DFT results

| crystal | case | theory | remark | result |
|---|---|---|---|---|
| silicon interstitial in amorphous W39Si23N38 | initially placed in the largest voids and relaxed, averaged over sites | r2SCAN meta-GGA | this method missed its lab check; a learned potential made the glass; the glass settled further at some sites; single hops understate the barrier to diffusion | smallest single-jump activation barrier 1.61 eV; solution energy at the saddle point of the lowest-barrier hop, relative to bulk Si 1.37 eV |
| silicon interstitial in amorphous W50Si20N30 | initially placed in the largest voids and relaxed, averaged over sites | r2SCAN meta-GGA | this method missed its lab check; a learned potential made the glass; the glass settled further at some sites; some hops don't start from their lowest state; single hops understate the barrier to diffusion | smallest single-jump activation barrier 0.87 eV; solution energy at the saddle point of the lowest-barrier hop, relative to bulk Si 1.53 eV |
| magnesium interstitial in amorphous Ru46W28N26 | initially placed in the largest voids and relaxed, averaged over sites | RPBE on r2SCAN geometries | the same calculation in r2SCAN missed its lab check; a learned potential made the glass; the glass settled further at some sites; single hops understate the barrier to diffusion | smallest single-jump activation barrier 1.16 eV; solution energy at the saddle point of the lowest-barrier hop, relative to bulk Mg 0.83 eV |
| V atom inserted into amorphous Ru50Ti50 | initially placed in the largest voids and relaxed, averaged over sites | r2SCAN meta-GGA | this method missed its lab check; a learned potential made the glass; other atoms move most in some hops; single hops understate the barrier to diffusion | smallest single-jump activation barrier 1.09 eV |